Simulation summary

## Si_C near the interface of SiO₂ on polar 4H-SiC faces, structure model 3, SiO₂ on C-face 4H-SiC(0001̄), interface 2, 0.5 Å deep in the 4H-SiC, site with 4 Si neighbours
HSE results
remark: one site in one model; one charge is only metastable; includes a wider rearrangement of the stack; not converged with the cell's size; this method missed its lab check; includes rebonding
vertical (+2 → +1) level relative to the valence band maximum of 4H-SiC: 2.35 eV
ionic relaxation energy in charge state +1 after a vertical transition from charge state +2: 2.66 eV
mass-weighted displacement ΔQ between charge states +2 and +1: 15.2 amu^½ Å